Calculated properties

According to HSE06 hybrid DFT, ScYSi₂O₄N₂ in No. 15 (temperature: 300) has a HSE06 lattice thermal conductivity κ_lat in the c direction at 300 K from the phonon Boltzmann equation of 11.86 W m⁻¹ K⁻¹.

According to r2SCAN meta-GGA, Sc2ZrMo2C5 in R3m has a net magnetization of 0.00 Bohr magnetons per atom.